Simulation summary

methylated amorphous SiO2 with 2.8 Si-CH3/nm² and 1.4 OH/nm² (model of SiOCH), inhibitor layer of benzotriazole (bound by benzotriazole + OH* → C6H4N3* + H2O), lateral cell area: 1.45 nm²; r2SCAN+rVV10 (remark: this method missed its lab check on layers' densities and losses; another form might fill its gaps; one patch of a glass that a learned potential made; the full layer is unfavourable at 200 °C and 100 Pa; the slab may have a lower form; this layer may not form); differential adsorption reaction energy per molecule, 0 → 0.7 molecules/nm² (negative = exothermic) 0.33 eV; differential adsorption reaction energy per molecule, 0.7 → 1.4 molecules/nm² (negative = exothermic) 1.65 eV
bare W(110), ordered monolayer of the carboxylic acid C12H24O2 (R-COOH → RCOO* + ½ H2, R = undecyl); r2SCAN+rVV10 on rev-vdW-DF2 geometries (remark: not checked against measurements; a small difference, which magnifies errors; at one density or more, a carboxylate has bent over, and binds through its carbon too); ΔE_rxn per additional molecule for a coverage change from 3.54 to 4.04 nm⁻² (exothermic if negative) -1.7 eV
Cu(111) (clean surface), ordered monolayer of the phosphonic acid C12H27O3P (R-PO(OH)2 → RPO3* + H2, R = dodecyl); rev-vdW-DF2 (remark: not checked against measurements; a small difference, which magnifies errors); ΔE_rxn per additional molecule for a coverage change from 3.64 to 4.55 nm⁻² (exothermic if negative) -3.0 eV
bare (110) face of molybdenum, inhibitor layer of N,N-dimethylaniline (bound by PhNMe2 → C8H10N* + ½ H2), lateral cell area: 1.54 nm²; rev-vdW-DF2//r2SCAN+rVV10 (remark: r2SCAN+rVV10 missed its lab check on layers' densities and losses); differential adsorption reaction energy per molecule, 0 → 0.7 molecules/nm² (negative = exothermic) -3.26 eV; differential adsorption reaction energy per molecule, 0.7 → 1.3 molecules/nm² (negative = exothermic) -2.88 eV; differential adsorption reaction energy per molecule, 1.3 → 2 molecules/nm² (negative = exothermic) -2.30 eV
bare (0001) face of ruthenium, inhibitor layer of hexanethiol (bound by HexSH → C6H13S* + ½ H2), lateral cell area: 1.57 nm²; optB88-vdW//r2SCAN+rVV10 (remark: r2SCAN+rVV10 missed its lab check on layers' densities and losses); differential adsorption reaction energy per molecule, 0 → 0.6 molecules/nm² (negative = exothermic) -2.82 eV; differential adsorption reaction energy per molecule, 0.6 → 1.3 molecules/nm² (negative = exothermic) -2.86 eV; differential adsorption reaction energy per molecule, 1.3 → 1.9 molecules/nm² (negative = exothermic) -3.01 eV; differential adsorption reaction energy per molecule, 1.9 → 2.5 molecules/nm² (negative = exothermic) -2.38 eV; differential adsorption reaction energy per molecule, 2.5 → 3.2 molecules/nm² (negative = exothermic) -2.17 eV; differential adsorption reaction energy per molecule, 3.2 → 3.8 molecules/nm² (negative = exothermic) -2.49 eV
anatase-type TiO2 with a clean exposed (101) plane, ordered monolayer of the phosphonic acid C11H25O3P (R-PO(OH)2 → RPO3H* + H*, R = undecyl, H* on a surface anion); BEEF-vdW on rev-vdW-DF2 geometries (remark: not checked against measurements; a small difference, which magnifies errors; at one density or more, protons moved, so the layer isn't quite the equation's product); ΔE_rxn per additional molecule for a coverage change from 3.45 to 5.17 nm⁻² (exothermic if negative) -1.1 eV
a-HfO2 slab with 6.7 surface OH per nm², inhibitor layer of trimethylamine (bound by NMe3 → NMe3*), lateral cell area: 1.19 nm²; rev-vdW-DF2//r2SCAN+rVV10 (remark: r2SCAN+rVV10 missed its lab check on layers' densities and losses; one more molecule would fit; one patch of a glass that a learned potential made; this layer may not form); differential adsorption reaction energy per molecule, 0.8 → 1.7 molecules/nm² (negative = exothermic) -0.56 eV; differential adsorption reaction energy per molecule, 1.7 → 2.5 molecules/nm² (negative = exothermic) -0.55 eV
WO3(001) (monoclinic, clean surface), ordered monolayer of the alcohol C8H18O (R-OH → RO* + H*, R = octyl, H* on a surface anion); BEEF-vdW on rev-vdW-DF2 geometries (remark: not checked against measurements; a small difference, which magnifies errors; at one density or more, protons moved, so the layer isn't quite the equation's product); ΔE_rxn per additional molecule for a coverage change from 1.84 to 3.69 nm⁻² (exothermic if negative) -1.3 eV